Computed values

G₀W₀@r²SCAN (with r²SCAN's spin-orbit coupling added) gives monoclinic Li4HgTeO6 (space group C2) a calculated direct bandgap E_g,dir (G0W0 with SOC) of 3.80 eV and a lowest direct bandgap relative to the fundamental bandgap (one-shot GW with spin-orbit interaction) of 0.30 eV. HSE06 gives orthorhombic BiOF (bismuthyl fluoride) (space group Pbcm) a calculated E_g^dir of 4.46 eV. As measured, BiOF (P4/nmm) has a band gap of 3.64 eV. PBEsol predicts that trigonal Hf3Zr7TlC9Sb (space group P3m1) has a theoretical density of 8.99 g/cc, a formation energy ΔE_cp relative to the most competing phases of 40 meV atom⁻¹ and a density of states at the Fermi level of 0.29 per eV per atom. r2SCAN predicts that ZnMnTeO6 (space group P312) has a shear modulus of 66 GPa and a Young's modulus (Y) of 174 GPa. G₀W₀@r²SCAN, with spin-orbit coupling where it matters, averaged at 300 K, over all directions predicts that triclinic Be8Ge8BiP15 (space group P1) (start: r²SCAN, carriers: holes) has a direction-averaged hole mass from G0W0 of 0.41 m0. r2SCAN predicts that pyrite iridium(IV) selenide has a theoretical density of 10.49 g/cc, a formation energy ΔE_cp relative to the most competing phases of 130 meV atom⁻¹, a cohesive energy per atom of 4.35 eV per atom and a density of states at the Fermi level of 0.93 per eV per atom. r²SCAN+D4 predicts that Sb2Se3 (space group P-3c1) has a shear modulus of 9 GPa and a Young's modulus (Y) of 24 GPa. r²SCAN+rVV10 gives Pb2BiO2I2F (space group P4/nmm) a shear modulus of 18 GPa and a Young's modulus (Y) of 46 GPa. r²SCAN+U predicts that CaFeGeSb2(PO4)6 (space group R3) (remark: the magnetic order is undecided) has a largest local moment of 3.43 μB, a saturation magnetic polarisation J_s of 0.11 T and a lowest energy among non-FM spin configurations, referenced to FM of 0.0 meV per magnetic atom. r2SCAN predicts that tetragonal HfRu4Ge2 (space group P42/mnm) has a theoretical density of 11.25 g/cc, a cohesive energy per atom of 5.90 eV per atom and a density of states at the Fermi level of 0.728 per eV per atom. r2SCAN gives triclinic CaSn3O7 (space group P-1) a shear modulus of 63 GPa and a Young's modulus (Y) of 168 GPa. HSE06 predicts that double perovskite La2MgZrO6 has a calculated E_g^dir of 5.98 eV, a calculated band gap with SOC of 5.97 eV, a theoretical density of 6.16 g/cc and a formation energy ΔE_cp relative to the most competing phases of 17 meV atom⁻¹. r²SCAN+rVV10 predicts that tetragonal Ni2Cu2Zn3Ge (space group P4/mmm) has a heat of formation of -0.15 eV per atom. r2SCAN predicts that Ti4Nb2SnB10S2 (space group P-6m2) has a formation energy ΔE_cp relative to the most competing phases of 45 meV atom⁻¹ and a density of states at the Fermi level of 0.26 per eV per atom. r2SCAN gives tetragonal Pt3Ge (space group I4/mcm) a magnetic moment per atom of 0.00 μB per atom. r2SCAN gives orthorhombic V4Mo3Tc (space group Pmmm) a magnetic moment per atom of 0.00 μB per atom. HSE06+D3 predicts that orthorhombic Zn(HF)F2·H2O (space group Cmc21) has a heat of formation of -1.72 eV per atom. r2SCAN gives monoclinic ScZr4Co2Ni3Sn5 (space group C2) a theoretical density of 7.43 g/cc, a formation energy ΔE_cp relative to the most competing phases of 51 meV atom⁻¹, a cohesive energy per atom of 5.01 eV per atom and a density of states at the Fermi level of 0.51 per eV per atom. r2SCAN gives Y4Pt2N (space group Fd-3m) a heat of formation of -1.31 eV per atom. r²SCAN+rVV10 predicts that tetragonal ZnIn2S4 (zinc thioindate) (space group P4122) has a theoretical density of 4.68 g/cc, a formation energy ΔE_cp relative to the most competing phases of 63 meV atom⁻¹ and a cohesive energy per atom of 3.53 eV per atom. When ZnIn2S4 ((III)a layered polytype, R3m) is measured, the density is 4.42 g/cm³. r2SCAN gives LiBiMg7Sn3O16 (space group P2) a heat of formation of -2.33 eV per atom. r2SCAN gives FeWN2 (space group P63mc) a formation energy ΔE_cp relative to the most competing phases of 36 meV atom⁻¹ and a density of states at the Fermi level of 0.13 per eV per atom. r2SCAN predicts that rhombohedral ScHf6Sn2N6 (space group R-3m) has a heat of formation of -1.58 eV per atom. r²SCAN+rVV10 predicts that the (01-11) surface of trigonal MoB4 (molybdenum tetraboride) (space group P-3m1) has a workfunction of 5.42 eV.